Computed values

Task: estimate the ωB97X-D3(BJ) result for gaseous WSF4 (name: tetrafluorosulfidotungsten).
Answer: W-S internuclear distance 2.077 Å, distance between the central W atom and a coordinating F atom 1.850 Å, smallest F–W–F bond angle 86 degrees, widest F–W–F angle 149 degrees and F-W-S bond angle 106 degrees

Q: What does r²SCAN give for the W-S complex formed by replacing two Cu atoms with one W and one S in Cu (copper) (space group Fm-3m, no. 225) (periodic simulation cell of 108 sites)?
A: The W–S interatomic distance (most energetically favourable geometry identified) is 2.38 Å.

Task: estimate the ωB97X-D3(BJ) result for gaseous WS3⁻ (doublet, anion of: tungsten trisulfide).
Answer: distance between the central W atom and a coordinating S atom 2.157 Å and sulfur–tungsten–sulfur angle 120 degrees